Simulation summary

compound, symmetry, system, theory, result
TlMgSbBr6, P312, at 2 GPa, DFT (PBEsol), cell volume per atom 30.8 Å^3/atom
Zr4TaC5, I4/m, -, hybrid DFT (HSE06), electronic DOS in a window of about ±0.2 eV centered on the Fermi energy 0.148 states/eV per atom